compound & symmetry & system & functional & remark & result \\
\hline
bare CoSi2(111), ending in a Si-Co-Si trilayer & - & C atom (bonded to H, C and S, and to Si of the surface; one of 2 alike) of intact adsorbed thiophene, coverage 0.91 per nm² & r2SCAN on r2SCAN+rVV10 geometries & - & Bader effective charge of carbon in the ground state -0.58 e; Bader atomic charge q(C) in the core-hole final state, hole charge counted -1.28 e; gain in QTAIM electron population of the adsorbate due to the core hole (exaggerates the charge transfer) 0.65 \\
gaseous InH3(NMe3)⁻ & - & doublet, in loosely held pieces, anion of: trihydrido(trimethylamine)indium & ωB97X-D3(BJ) & the ion is at best metastable & shortest d(In–H) 1.783 Å; distance between the indium and nitrogen atoms 4.856 Å \\
isolated neutral Co–Cs atom pair & - & lowest state found, impact parameter b = 0, vs. E$_{cm}$ & scalar-relativistic r2SCAN & not checked against measurements; r2SCAN's free Co atom has a configuration that isn't the lowest in CCSD(T) & closest-approach distance at 1 eV 1.949 Å; closest-approach distance at 3 eV 1.804 Å; closest-approach distance at 10 eV 1.573 Å; closest-approach distance at 30 eV 1.344 Å; closest-approach distance at 100 eV 1.085 Å \\
Hf$_{0.5}$Zr$_{0.5}$O$_{2}$ (polar orthorhombic Pca2₁) doped with Pb on 6.25% of the cation sublattice and charge-balanced by vacancies on 3.12% of O sites & - & σ = 0, one Hf$_{15}$Zr$_{15}$Pb$_{2}$O$_{62}$ SQS supercell, coherent polarization reversal with polar/spacer layer exchange & DFT (r2SCAN) & not checked against measurements & transition-state energy for polarization switching, relative to the initial polar state 66.6 meV per formula unit; reaction energy of polarization switching, E$_{final}$ − E$_{initial}$, without dopant rearrangement 53.1 meV per formula unit; P$_{s}$ = ΔP/2 along the c axis 42.1 μC/cm2 \\
otherwise H-terminated Si(001)-(2×1) & - & reaction CH3* + H* → CH4(g) (recombinative desorption) at the two atoms of one dimer (Si-CH3 and Si-H), cell cross-section 2.36 nm² parallel to the surface & r2SCAN+rVV10 & not checked against measurements & ΔE$_{rxn}$ (separated products) 2.00 eV; ΔE$_{r}$ to the adsorbed product state, prior to desorption 1.85 eV; desorption energy of the volatile product 0.15 eV \\
OH/4H-SiC(0001) (1 OH per surface Si site) & - & etch step (*C)3Si(OH) + HCl(g) → (*C)2SiCl(OH) + *CH (HCl breaking the Si-C back bond), computational cell spanning 0.98 nm² in the surface plane & r2SCAN+rVV10 & on the hexagonally stacked one of this polytype's two terraces & bond length d_Si–Cl in the product for the bond formed in the reaction 2.09 Å; bond length d_C–H in the product for the bond formed in the reaction 1.08 Å \\
elementary step Ir(CH$_{2}$CHCH$_{2}$)(CO)$_{2}$* → Ir(CO)$_{2}$* + CH$_{2}$CHCH$_{2}$* on IrAl(110) with mixed Al/Ir termination & - & - & rev-vdW-DF2 & this method missed its lab check & forward activation barrier from the adsorbed reactant 0.90 eV \\
SiBrCl(ads) → SiCl(ads) + Br(ads) on Si-terminated NbSi$_{2}$(10$\bar{1}$2) & - & - & rev-vdW-DF2 & this method missed its lab check; the saddle has no imaginary mode on a rigid slab; the surface itself rearranges & forward activation barrier from the adsorbed reactant 0.11 eV \\
gas-phase dissociative ionization e⁻ + SiCl2(NEtMe) → SiCl(NEtMe)⁺ + Cl + 2 e⁻ & - & - & CCSD(T)//ωB97X-D3(BJ) & not checked against measurements & reaction threshold energy from thermochemistry at 0 K 11.08 eV \\
F-covered NiAl(110) at a coverage of 8.7 F atoms/nm², starting from the clean surface & - & removal of one surface atom as NiF2(g), simulation cell with a 0.92 nm² cross-section parallel to the surface & r2SCAN+rVV10 & not checked against measurements; a rebuilt layer, which a real surface needn't reach; an upper bound & minimum removal energy over the sites sampled, any ligands coming from the surface 7.85 eV \\
anatase TiO$_{2}$ & I4$_{1}$/amd, no. 141 & copper incorporated on the titanium sublattice (Cu$_{\mathrm{Ti}}$), charge -2, spin 1/2, about C2v symmetry, nucleus: O with 2 Ti at 1.83 to 1.84 Å and 1 Cu at 2.24 Å, 2.24 Å from the atom with the most spin & hybrid DFT (HSE06) & - & p-orbital spin population in the atom's PAW sphere 0.010 electrons \\
gas-phase reaction TiCl3(NHEt) → TiCl3 + NHEt & - & - & PBE0-D3(BJ) & not checked against measurements & bond-breaking enthalpy at 298 K 306.6 kJ/mol; reaction entropy at 298 K and 1 bar 171 J/(mol K) \\
amorphous GaZnO_x (Ga/Zn = 1/2) & - & Zn atom (bonded to 3 O and 1 H; to 5 O without the defect; 1.78 Å from the defect) at an O vacancy holding two H (charge 0; as two H on metals; the missing O was bonded to 2 Ga and 1 Zn; nearest metals Ga at 1.8 Å, Zn at 2.0 Å, Zn at 2.5 Å, Zn at 2.6 Å and Zn at 3.5 Å) & DFT (r2SCAN) & not checked against measurements; a learned potential made the glass; includes a lasting rearrangement of the glass; with the core hole its sign may differ & initial-state Zn 1s core-level binding energy shift relative to the Zn average in the defect-free film 0.34 eV; defect-induced initial-state shift in the Zn 1s binding energy of the same atom 0.34 eV \\
gas-phase reaction WCl5 → WCl4 + Cl & - & - & a collision-limit estimate on PBE0-D3(BJ) with Lindemann falloff & not checked against measurements; spin-orbit coupling is treated only roughly & decadic logarithm of the maximum rate coefficient in s⁻¹ at 300 °C in 100 Pa of N$_{2}$ -7.7 \\
Ba-doped monoclinic ZrO$_{2}$ (P21/c) with Ba on 3.12% of cation sites and charge-compensating vacancies on 1.56% of O sites & - & in-plane lattice fixed to the polar phase's (001) plane at +3% biaxial strain, most stable orientation of this phase, one Zr$_{31}$BaO$_{63}$ special quasirandom structure & DFT-LDA & not checked against measurements & mean static relative permittivity at constant strain 20.1; static relative permittivity perpendicular to the film, strain fixed, long and twofold axes in-plane 21.9; direction-averaged optical permittivity 5.24; ε$_{min}$^S (static, smallest principal value) 17.2; intermediate principal value of the clamped static dielectric tensor 21.1; largest principal low-frequency dielectric constant, clamped (fixed strain) 22.0 \\
Ba-substituted perovskite SrTiO$_{3}$ (1 Ba on Sr sites per 4 formula units) & - & (001) film at 0% biaxial strain, space group Pm, pseudocubic axes a ≤ b, single domain at 0 K and fixed strain & r2SCAN+rVV10 with PBEsol's Born charges and ε∞ & this method missed its lab check; functionals disagree over twofold along one direction; for one orientation of the dopants; the cell is polar, so this may be a frozen ferroelectric's response; omits the quantum motion that keeps real SrTiO3 non-polar & average static dielectric constant 215; static ε$_{r}$ perpendicular to the film surface 249; ε$_{a}$(0) 199; b-axis static dielectric constant 199; static permittivity ε$_{c}$ 249 \\
second intermediate in the aqueous cleavage of the Si-O bond of SiF3-OAs(OH)2 (a cluster model of arsenic-doped oxide) by water & - & 3 further explicit waters, in pure water, associative path; at this point: adduct & ωB97M-V/SMD//B3LYP-D4 & - & WBI of the Si–O bond to the leaving group 0.69; IAO partial charge of the central Si 1.98 e; leaving-oxygen IAO charge -0.96 e \\
an adlayer of N(CH3)2 on Si/Ti-terminated C54-TiSi2(131) (axes a < b < c) & - & 1.11 nm² cell & r2SCAN+rVV10//rev-vdW-DF2 & not checked against measurements & average formation energy per adsorbate at a coverage of 0.9 nm⁻², relative to gas-phase CH$_{4}$, NH$_{3}$ and H$_{2}$ 0.93 eV; average formation energy per adsorbate at a coverage of 1.8 nm⁻², relative to gas-phase CH$_{4}$, NH$_{3}$ and H$_{2}$ 0.91 eV; average formation energy per adsorbate at a coverage of 2.7 nm⁻², relative to gas-phase CH$_{4}$, NH$_{3}$ and H$_{2}$ 0.90 eV; average formation energy per adsorbate at a coverage of 3.6 nm⁻², relative to gas-phase CH$_{4}$, NH$_{3}$ and H$_{2}$ 1.02 eV; average formation energy per adsorbate at a coverage of 4.5 nm⁻², relative to gas-phase CH$_{4}$, NH$_{3}$ and H$_{2}$ 1.16 eV; average formation energy per adsorbate at a coverage of 5.4 nm⁻², relative to gas-phase CH$_{4}$, NH$_{3}$ and H$_{2}$ 1.34 eV \\
H-covered InP(110) at a coverage of 1.4 H atoms/nm², starting from the clean surface & - & simulation cell with a 1.47 nm² cross-section parallel to the surface & HSE06//r2SCAN+rVV10 & r2SCAN+rVV10 missed its lab check on level shifts & highest occupied state of the slab's upper half relative to the vacuum level -5.18 eV; E$_{CBM}$ − E$_{vac}$ for the slab's top half -3.52 eV \\
amorphous InGaZnO4 of low density (5.53 g/cm³) & - & 12 O atoms (those within 4 Å of the defect) at an O vacancy (charge +2; the missing O was bonded to 1 Ga and 2 Zn; nearest metals Zn at 2.3 Å, Ga at 2.3 Å, Ga at 3.0 Å, Zn at 3.2 Å and Ga at 3.8 Å) & DFT (r2SCAN) & not checked against measurements; a learned potential made the glass; includes a lasting rearrangement of the glass; without the cell's charged background, about 0.2 eV higher per unit of positive charge & average defect-induced change in the initial-state O 1s binding energy of the same atoms 0.03 eV \\
Ru(acac)3/Ru(10$\bar{1}$1) & - & acac: acetylacetonate & rev-vdW-DF2 & close to its periodic image, so may depend on the cell's size & zero-point energy change on adsorption (ΔZPE) -0.16 eV; Bader net charge Q$_{ads}$ -1.60 e; change in work function due to adsorption of one adsorbate per 1.59 nm² -1.66 eV; highest-frequency harmonic mode of the adsorbate 3111 1/cm \\
2H-WSe$_{2}$ & - & boron incorporated on the tungsten sublattice (B$_{\mathrm{W}}$) & hybrid DFT (HSE06) & not checked against measurements & 300 K emission peak width (FWHM) for capture of a CBM electron by the 0 charge state 0.18 eV \\
rearranged bare (010) surface of β-Ga$_{2}$O$_{3}$ after chlorine replaces 2.9 oxygen atoms per square nanometer in a ratio of 2 Cl to one O & - & simulation cell with a 1.37 nm² cross-section parallel to the surface & r2SCAN+rVV10 & a rebuilt layer, which a real surface needn't reach; from a provisional projection & ⟨ICOHP⟩ of intact Ga–O back bonds, before modification, surface Ga sites taking up 1 added Cl -4.91 eV; mean ICOHP of the intact Ga–O back bonds after modification, for surface Ga bonded to 1 added Cl -5.02 eV \\
the first transition state in the aqueous cleavage of the Si-Si bond of Si(SiH3)(OH)2-SiH3 (a cluster model of silicon) by HF2⁻ with NH4⁺ & - & 3 further explicit waters, etchant at 1 mol/L, its parts already together, associative path; at this point: Si-F forms & ωB97M-V/SMD//B3LYP-D4 & - & Si-Si WBO (bond to leaving group) 0.93; IAO partial charge of the central Si 1.07 e; leaving-silicon IAO charge 0.33 e; Wiberg index of the developing Si···F bond 0.08 \\